compound  case  functional  remark  Arrhenius activation energy at 250 °C, relative to the adsorbed state [eV]  log10 of the surface reaction rate constant relative to the adsorbed state, k in s⁻¹, T = 250 °C  log10 of the back-reaction rate constant in s⁻¹ at 250 °C  log₁₀ of the forward reaction rate per surface site (s⁻¹) at 250 °C, back reaction ignored
OH-terminated amorphous SiO2 (4.1 OH nm⁻²)  reaction O-H* + Ru(tmm)(CO)3 → O-Ru(CO)3(tmm·H)* (Ru(tmm)(CO)3 = tricarbonyl(trimethylenemethane)ruthenium) at a full inhibitor layer of pivalic acid (bound by tBuCOOH + OH* → C5H9O2* + H2O; 2.8 per nm²), less one molecule per cell,, 1.45 nm² surface unit cell, gas-phase pressure of 10 Pa  transition-state theory on ωB97M-V//r²SCAN+rVV10  not checked against measurements; an unconfirmed saddle; one patch of a glass that a learned potential made; the slab has a lower form; with estimated vibrations  1.50  -1.6  -0.1  -8.8